Computed values

beta-Si3N4 (P63/m), Ti on Si's site next to a vacancy of N, charge -2, spin 1/2, on the N site with 3 Si at a mean 1.74 Å, about Cs symmetry, nucleus: Si with 4 N at 1.67 to 1.75 Å, 3.02 Å from the atom with the most spin | HSE06 (remark: the isotropic part lacks core polarization) | ²⁹Si principal hyperfine coupling constant (smallest in magnitude): -12.3 MHz | ²⁹Si A-tensor principal component of second-largest magnitude: -13.4 MHz | ²⁹Si HF tensor principal value A$_{ii}$ (largest in magnitude): -16.3 MHz
amorphous InGaZnO4, In atom (bonded to 5 O; 3.91 Å from the defect) at interstitial H (charge -1; as H on metal; nearest metals Zn at 1.6 Å, In at 2.0 Å, Zn at 2.5 Å, Zn at 2.5 Å and Ga at 3.0 Å) | HSE06 on r2SCAN geometries (remark: such values missed their lab check, which had only other elements; a learned potential made the glass; usually not the lowest form at this charge) | ¹¹⁵In nuclear quadrupole coupling constant (C_Q): 248 MHz
cyclo[CH2CH2CH2CHCH] adsorbed on Mo(110) | RPBE//rev-vdW-DF2 (remark: the same calculation in rev-vdW-DF2 missed its lab check on binding energies) | adsorption Gibbs free energy ΔG$_{ads}$(T, p) at T = 200 °C and p = 10 Pa, harmonic approximation: 0.73 eV | adsorption Gibbs free energy ΔG$_{ads}$(T, p) at T = 300 °C and p = 10 Pa, harmonic approximation: 1.01 eV | adsorption Gibbs free energy ΔG$_{ads}$(T, p) at T = 400 °C and p = 10 Pa, harmonic approximation: 1.29 eV
CH2C(O)CHC(C)O adsorbed on Ru(0001) | RPBE//rev-vdW-DF2 (remark: the same calculation in rev-vdW-DF2 missed its lab check) | formation energy E$_{f}$ with respect to gaseous CH$_{4}$, H$_{2}$O and H$_{2}$: 7.66 eV
rock-salt magnesium oxide, C$_{O}$, charge -2, Oh symmetry | PBEsol at r2SCAN's lattice | ⟨d(C–Mg)⟩ over 6 Mg neighbors of the defect C: 2.058 Å
Si(100)-(2×1), with one H on each dimer atom, then modified (added HCl: 0.8 per nm²), recoil ejection of SiH2 from the surface, kick along the outward normal to the group SiH2 as a whole, which has 2 Si-Si bonds to the surface and whose Si lies 1.78 Å below the highest atom, 1.18 nm² cell at 0 K | r2SCAN (remark: this method missed its lab check on differences between elements' cohesive energies) | frozen-geometry removal energy E$_{rem}$ of neutral SiH$_{2}$: 5.10 eV
Ta((CH3)3CN)(N(CH3)2) adsorbed on N-terminated ε-TaN(10-11) | rev-vdW-DF2 | shortest Ta-N distance (adsorbate Ta, surface N): 2.20 Å | shortest bond from adsorbate Ta to surface Ta: 2.77 Å | shortest N-Ta distance (adsorbate N, surface Ta): 2.02 Å | longest C-C bond length in the adsorbate: 1.54 Å | largest Ta-N bond length inside the adsorbate: 2.20 Å | largest C-N bond length inside the adsorbate: 1.49 Å
gaseous FCN, name: cyanogen fluoride | ωB97M-V//ωB97X-D3(BJ) | vertical ionization energy: 13.41 eV | adiabatic ionisation energy: 13.06 eV | adiabatic electron affinity E$_{ea}$: 0.36 eV
antipolar Pbca-HfO$_{2}$ with 12.5% Si on the cation sublattice and sequential dopant filling of adjacent (010) cation planes (indexed in the polar cell), stress-free, Hf28Si4O64 cell | HSE06 on r2SCAN+rVV10 geometries (remark: not checked against measurements; the monoclinic phase is strongly distorted) | relative energy with respect to the monoclinic phase: 153.7 meV per formula unit
amorphous gallium zinc oxide with an atomic Ga:Zn ratio of 1:1, O atom (neighbours Ga at 1.84 Å (which has 4 O), Zn at 1.98 Å (4 O), Zn at 2.04 Å (4 O), Zn at 2.21 Å (4 O)), defect-free, quenched sample 1 | LAK ΔSCF on r2SCAN geometries (remark: not checked against measurements; a learned potential made the glass) | ΔE$_{B}$(O 1s) with respect to the pristine-film O average: 0.07 eV
interstitial Na in a-C:H (36 at.% H), charge 0, mean over cells | HSE06 on r2SCAN geometries (remark: not checked against measurements; the glass is a bond-switching model; charge or spin leaves the guest in some cells) | E$_{m}$ for migration 10 Å away from the lowest-energy site: 1.17 eV
S_Mo in freestanding 1L MoS$_{2}$ (2H phase, biaxial strain ε = −2%) | dielectric-dependent range-separated hybrid r2SCAN (remark: a charge is only barely stable) | lowest-energy charge state for a mid-gap Fermi level: 0.00 e | highest thermodynamically stable charge state: 1 e | most negative stable charge state: -2 e
hydrogenated amorphous silicon carbide (a-SiC:H, 42 at.% H, Si$_{40}$C$_{44}$H$_{60}$ cell), reaction Si-Si + H2O → Si-OH + H-Si of one molecule with one Si-Si bond, at one 2.4 Å bond picked as typical, with the attacked Si bonded to 1 H, 1 C and 2 Si, and the leaving Si to 3 C and 1 Si at angles of 89°, 111° and 119° to the bond | PBE0-D3(BJ) on r2SCAN+rVV10 geometries (remark: the glass is a bond-switching model) | calculated Γ-point band gap of the cell before the molecule is introduced: 4.57 eV | calculated cell bandgap at the Γ point with the molecule adjacent, prior to reaction: 4.58 eV | calculated E$_{g}$ (Γ point, TS): 3.23 eV | calculated band gap E$_{g}$ of the simulation cell (Γ point, product): 4.55 eV
adsorbate-free C54-TiSi$_{2}$(001) with respect to amorphous SiO$_{2}$ with 4.1 surface OH groups/nm², initial uptake of tricarbonyl(trimethylenemethane)ruthenium after the inhibitor butanal (100 Pa; a full layer wherever it stays), precursor at 10 Pa | transition-state theory on r2SCAN+rVV10 (no better than guessing on published processes) (remark: this method missed its lab check on sticking probabilities; first steps on ideal surfaces, not a film's selectivity; one patch of a glass that a learned potential made; the reference surface relaxed to a lower form; the slab has a lower form; this approach missed its lab check on selectivity; uptake on TiSi2(001) is rough) | lg of the uptake rate on TiSi$_{2}$(001) relative to that on SiO$_{2}$, at 150 °C: -20.1
surface reaction AlH(N(CH$_{3}$)$_{3}$)(ads) → Al(N(CH$_{3}$)$_{3}$)(ads) + H(ads) on IrAl(110) with Al/Ir termination | harmonic transition-state theory on rev-vdW-DF2 (remark: this method missed its lab check on barriers; a bond is so stretched that an adsorbate may be little more than its pieces) | log10 of the forward rate constant in s⁻¹ at 200 °C: 12.7 | log10 of the forward rate constant in s⁻¹ at 300 °C: 12.8 | log10 of the forward rate constant in s⁻¹ at 400 °C: 12.9
polar o-phase (Pca21) Hf$_{0.5}$Zr$_{0.5}$O$_{2}$ (100) film with 6 layers of metal ions and vacuum on both sides, polar axis c, Hf and Zr in alternate planes, in-plane lattice relaxed, with areas as cut, bare, faces named by its polarization as cut | LDA on r2SCAN+rVV10 geometries (remark: not checked against measurements; the film left that phase as it relaxed, and what it became depends on the search) | surface excess energy per unit area relative to the parent crystal, averaged over both sides: 1.351 J/m2 | energy with respect to the bulk monoclinic (P21/c) phase: 401.8 meV per cation | vacuum level difference between the polar faces (positive minus negative): 0.00 eV
wurtzite AlN with Li on 4.17% of the cation sites and Hf on 8.33% of the cation sites, stress-free, one quasi-random Al42Hf4Li2N48 cell | LDA (remark: not checked against measurements) | lattice constant a: 3.135 Å | cell parameter c: 4.962 Å
silver (Fm-3m), freestanding 2.37 nm thick membrane with (111) surface orientation, made, 10 atomic layers, 300 K, current along [1-21] | RPBE on rescaled r2SCAN geometries (remark: not checked against measurements) | Sharvin conductance per unit width: 25.5 G₀/nm | G$_{ballistic}$/A: 0.812 ×10¹⁵ S/m² | specific ballistic conductance (G/A) divided by its bulk value: 0.978 | electrical conductivity normalized to the bulk value for the same constant relaxation time: 0.962
gas-phase EI fragmentation HfCl$_{2}$(NH$_{2}$)$_{2}$ + e⁻ → [HfCl(NH$_{2}$)$_{2}$]⁺ + Cl + 2e⁻ | CCSD(T)//ωB97X-D3(BJ) (remark: not checked against measurements) | thermodynamic energy threshold E$_{thr}$ at 0 K: 11.82 eV
reaction MgS(g) + e⁻ → Mg⁺(g) + S⁻(g) + e⁻ | r2SCAN-D4//ωB97X-D3(BJ) (remark: not checked against measurements) | thermodynamic energy threshold E$_{thr}$ at 0 K: 7.57 eV
cyclo[CCHCHCHCH]* + O* → cyclo[CCCHCHCH]* + OH* on Rh(211) | r2SCAN+rVV10//rev-vdW-DF2 (remark: the same calculation in rev-vdW-DF2 missed its lab check; the slab's lower magnetic state isn't used) | energy barrier measured from the isolated adsorbed reactants: 1.51 eV
H-terminated Si$_{0.5}$Ge$_{0.5}$(100)-(2×1) with one H per dimer atom, reaction Si-H* + Zr(NMe2)4 → Si-Zr(NMe2)3* + HNMe2 (ligand exchange on a hydrogen-ended surface), 1.22 nm² cell | transition-state theory on r2SCAN+rVV10 (remark: not checked against measurements; a lower path may exist; one random arrangement of the alloy) | log10 of the rate constant in s⁻¹ from the adsorbed state at 100 °C: 6.6 | log10 of the rate constant in s⁻¹ from the adsorbed state at 200 °C: 7.9 | log10 of the rate constant in s⁻¹ from the adsorbed state at 300 °C: 8.8 | log10 of the rate constant in s⁻¹ from the adsorbed state at 400 °C: 9.4
OH-terminated amorphous SiO$_{2}$ (4.1 OH nm⁻²), reaction C4H12NOSi* + H* → C4H13NOSi at a full inhibitor layer of bis(dimethylamino)dimethylsilane (bound by SiMe2(NMe2)2 + H* → SiC4H12N* + C2H7N; 2.1 per nm²), 1.45 nm² cell | rev-vdW-DF2//r2SCAN+rVV10 (remark: r2SCAN+rVV10 missed its lab check on layers' densities and losses; one patch of a glass that a learned potential made; the slab has a lower form) | energy of reaction to the separated products: 2.14 eV
AlN (10-10) surface, bare before adsorption, with 6.5 × 10¹⁴ H atoms/cm² adsorbed, reaction H(g) → H(surface), 0.93 nm² cell | RPBE//r2SCAN+rVV10 (remark: not checked against measurements) | average reaction energy from zero to this coverage: -3.01 eV
reaction SbOCl(g) + e⁻ → SbCl⁺(g) + O⁻(g) + e⁻ | PBE0-D3(BJ)//ωB97X-D3(BJ) (remark: not checked against measurements) | thermodynamic energy threshold E$_{thr}$ at 0 K: 11.32 eV
gaseous BHBr2, name: dibromoborane | ωB97X-D3(BJ) | ω$_{harm}$ (mode 1 of 6, numbered by increasing wavenumber): 179 1/cm | ω$_{harm}$ (mode 2 of 6, numbered by increasing wavenumber): 618 1/cm | ω$_{harm}$ (mode 3 of 6, numbered by increasing wavenumber): 749 1/cm | ω$_{harm}$ (mode 4 of 6, numbered by increasing wavenumber): 805 1/cm | ω$_{harm}$ (mode 5 of 6, numbered by increasing wavenumber): 1061 1/cm | ω$_{harm}$ (mode 6 of 6, numbered by increasing wavenumber): 2725 1/cm
gaseous Hf(NH3)⁺, doublet, cation of: amminehafnium | ωB97M-V//ωB97X-D3(BJ) | quartet–doublet electronic energy gap (E$_{Q}$ − E$_{D}$): 0.61 eV
Ca$_{2}$Ge$_{2}$Sn (P4/mbm), r2SCAN structure | r2SCAN with spin–orbit coupling | ballistic conductance per unit area across the (001) plane: 0.251 ×10¹⁵ S/m² | ballistic conductance per unit area across the (100) plane: 0.394 ×10¹⁵ S/m² | ballistic conductance per unit area across the (110) plane: 0.380 ×10¹⁵ S/m² | ballistic conductance per unit area across the (101) plane: 0.349 ×10¹⁵ S/m² | ballistic conductance per unit area across the (111) plane: 0.364 ×10¹⁵ S/m²
the gas-phase reaction Al(N(CH3)2)2(MeCp) → Al(N(CH3)2)(CH3N)(MeCp) + CH3 | CCSD(T)//PBE0-D3(BJ) (remark: not checked against measurements) | 298 K enthalpy of reaction: 344.2 kJ mol⁻¹
ScRhGe (P-62m), r2SCAN structure | r2SCAN + Boltzmann transport with a constant mean free path (remark: this method missed its lab check; the mean Hall coefficient's sign depends on the scattering that is assumed; so anisotropic that a polycrystal's value can lie far from the mean) | ordinary low-field Hall coefficient R$_{H}$ for B ∥ a at 295 K (negative for electrons): 8.14 ×10⁻¹⁰ m³/C | ordinary weak-field Hall coefficient at 295 K with the field along the c axis (negative for electron-like carriers): -51.4 ×10⁻¹⁰ m³/C | orientationally averaged weak-field ordinary Hall coefficient at 295 K: -11.7 ×10⁻¹⁰ m³/C
first intermediate in the aqueous oxidation of the Ge-Si bond of Ge(SiH3)(OH)2-SiH3 (a cluster model of SiGe) by HOCl, 3 further explicit waters, etchant at 1 mol/L, multistep oxidation; at this point: with the bond whole | ωB97M-V/SMD//B3LYP-D4 | Wiberg index of the scissile Ge–Si bond to the leaving group: 0.56 | IAO charge on the central Ge atom: 0.61 e | IAO partial charge of the leaving silicon atom: 0.77 e
amorphous In-Ga-Zn oxide (In:Ga:Zn = 4:2:3), Ga atom (bonded to 5 O; 3.73 Å from the defect) at an O vacancy holding one H (charge +1; as H on metal; the missing O was bonded to 3 In; nearest metals In at 2.1 Å, In at 2.2 Å, In at 2.4 Å, In at 3.1 Å and In at 3.2 Å) | r2SCAN (remark: not checked against measurements; a learned potential made the glass; without the cell's charged background, about 0.2 eV higher per unit of positive charge; with the core hole its sign may differ) | initial-state gallium 1s core-electron binding energy minus its mean value in the film without defects: 0.04 eV | defect-induced initial-state shift in the Ga 1s binding energy of the same atom: 0.10 eV